DFT results

formula & system & method & result \\
\hline
gaseous LaO⁺ & singlet, cation of: lanthanum monoxide & ωB97X-D3(BJ) & La Hirshfeld charge 1.50 e; O Hirshfeld charge -0.50 e \\
gaseous LaMe⁻ & doublet, anion of: methyllanthanum & ωB97X-D3(BJ) & La Hirshfeld charge -0.55 e; Hirshfeld partial charge on the methyl (Me) ligand -0.45 e; Hirshfeld spin on La 0.97; methyl Hirshfeld spin population 0.03 \\